Computed values

* amorphous SiO₂ slab with a coverage of 4.1 OH nm⁻², holding the O-Ru(PhEt)(Et-chd·H)* complex from addition of Ru(PhEt)(Et-chd) to O-H*, reaction Ru(PhEt)(Et-chd·H)* + H2 → RuH(PhEt)* + Et-chd·H2, 1.45 nm² supercell: r2SCAN+rVV10 (remark: one patch of a glass that a learned potential made; the precursor's own reaction is doubtful; the slab has a lower form) Ru–H bond length of the newly formed bond in the product 1.60 Å